Task: estimate the PBE result for iridium (+1.5% biaxial strain in the (001) plane).
Answer: ab-plane ρ × λ 3.638 10⁻¹⁶ Ω m² and ρ0λ along c 3.862 10⁻¹⁶ Ω m²

Task: estimate the r2SCAN result for hexagonal molybdenum monophosphide (at 8 GPa).
Answer: ab-plane ρ × λ 12.74 10⁻¹⁶ Ω m² and ρ0λ along c 9.014 10⁻¹⁶ Ω m²

Q: What does PBEsol give for tungsten monophosphide [P-6m2, No. 187]?
A: The ab-plane ρ × λ is 11.89 10⁻¹⁶ Ω m² and the ρ0λ along c is 8.026 10⁻¹⁶ Ω m².

Task: estimate the r2SCAN result for O1-lithium titanium disulfide.
Answer: ab-plane ρ × λ 10.45 10⁻¹⁶ Ω m² and ρ0λ along c 78.92 10⁻¹⁶ Ω m²

Q: What does r2SCAN give for titanium monoaluminide [I4_1/amd, No. 141]?
A: The ab-plane ρ × λ is 26.08 10⁻¹⁶ Ω m² and the ρ0λ along c is 18.08 10⁻¹⁶ Ω m².

Task: estimate the PBEsol result for W3Re2 [R-3m, No. 166].
Answer: ab-plane ρ × λ 5.482 10⁻¹⁶ Ω m², ρ0λ along c 7.512 10⁻¹⁶ Ω m², polycrystalline Poisson's ratio ν (Hill average) 0.302, aggregate compressional wave velocity VP 5.267 km/s, polycrystalline transverse sound velocity 2.807 km/s and Debye temperature ΘD from the average sound velocity 376.3 K

Q: What does PBEsol give for TaNbMo [I4mm]?
A: The ab-plane ρ × λ is 5.619 10⁻¹⁶ Ω m² and the ρ0λ along c is 9.171 10⁻¹⁶ Ω m².

Q: What does PBEsol give for TiWN [P4/nmm, No. 129]?
A: The ab-plane ρ × λ is 5.575 10⁻¹⁶ Ω m², the ρ0λ along c is 40.29 10⁻¹⁶ Ω m², the polycrystalline Poisson's ratio ν (Hill average) is 0.318, the aggregate compressional wave velocity VP is 5.857 km/s, the polycrystalline transverse sound velocity is 3.027 km/s and the Debye temperature ΘD from the average sound velocity is 444.4 K.

Task: estimate the r2SCAN result for IrPt [P-6m2, No. 187].
Answer: ab-plane ρ × λ 5.198 10⁻¹⁶ Ω m² and ρ0λ along c 3.862 10⁻¹⁶ Ω m²

Q: What does PBEsol give for ZrGa3 [I4/mmm] (on the lattice of TiGa3)?
A: The ab-plane ρ × λ is 14.12 10⁻¹⁶ Ω m² and the ρ0λ along c is 15.23 10⁻¹⁶ Ω m².

Q: What does PBEsol give for NbCu [I4_1/amd, No. 141]?
A: The ab-plane ρ × λ is 11.26 10⁻¹⁶ Ω m² and the ρ0λ along c is 5.122 10⁻¹⁶ Ω m².

Task: estimate the PBEsol result for RuTi2C2N [P-3m1, No. 164].
Answer: ab-plane ρ × λ 16.72 10⁻¹⁶ Ω m², ρ0λ along c 6.899 10⁻¹⁶ Ω m², polycrystalline Poisson's ratio ν (Hill average) 0.310, aggregate compressional wave velocity VP 8.376 km/s, polycrystalline transverse sound velocity 4.393 km/s and Debye temperature ΘD from the average sound velocity 687.6 K